Simulation summary

Ta2Li (P21/m) by DFT (r2SCAN) → average volume per atom 18.0 Å3/atom
NbHfY₂Si₂ (P4̄m2) by r²SCAN+D3(BJ)-ATM → average volume per atom 21.4 Å3/atom
MgZnSe2 (Pmc21) by r²SCAN+D3(BJ)-ATM → average volume per atom 24.2 Å3/atom
BiRh₂Zr₂Sb (P4̄m2) by DFT-PBEsol → average volume per atom 20.9 Å3/atom
Al2SSe2 (Imm2) by DFT (r2SCAN) → average volume per atom 24.3 Å3/atom
Ta₆CN₅ (P6̄m2) by r²SCAN+SOC → average volume per atom 10.9 Å3/atom
Rb2TlPO4 (Imm2) by DFT (r2SCAN) → average volume per atom 18.9 Å3/atom
Li₂RbCsS₂ (P4mm) by PET-MAD-S 1.6 (machine-learned potential) → average volume per atom 24.9 Å3/atom
Sc2RuPt (P4/mmm), +1% biaxial strain in the (100) plane by SOGGA → average volume per atom 16.6 Å3/atom
L12 Ru₃Nb, -0.8% biaxial strain in the (111) plane by hybrid DFT (HSE06) → average volume per atom 14.1 Å3/atom
Zn3In2O6 (R3m) by DFT (LDA) → average volume per atom 12.5 Å3/atom
CdHg₃Se₂Te₂ (R3m) by PET-MAD-S 1.6 (machine-learned potential) → average volume per atom 32.5 Å3/atom